With ωB97X-D3(BJ), we obtain for the gas-phase abstraction Ru(η4-C4H6)(η6-C6H5Et) + Br → Ru(cyclo[C(CH$_{2}$CH$_{2}$)CHCHCHCHCH])(CH$_{2}$CHCHCH$_{2}$) + HBr (PhEt: ethylbenzene) a Hirshfeld charge on the Ru in the first product of 0.32 e, a Br-H distance (new bond in the second product) of 1.42 Å, a Br-H Mayer bond order (new bond in the second product) of 0.99 and a Hirshfeld charge on the Br in the second product of -0.10 e.

Calculations on the gas-phase abstraction Ru(cymene)(tmm) + CH3 → Ru(cyclo[C(CH(CH3)2)CHCHC(CH2)CHCH])(tmm) + CH4 (cymene: p-cymene, tmm: trimethylenemethane) with ωB97X-D3(BJ) yield a Hirshfeld charge on the Ru in the first product of 0.35 e, a C-H distance (new bond in the second product) of 1.10 Å, a C-H Mayer bond order (new bond in the second product) of 1.00 and a Hirshfeld charge on the C in the second product of -0.17 e.